Calculations on the exposed (011) plane of monoclinic ZrO2 (P21/c) (with water at a chemical potential of -1.0 eV from a free molecule's energy at 0 K, lowest termination found) with r²SCAN+rVV10 (remark: this method missed its lab check) yield a surface energy of 1.08 J/m².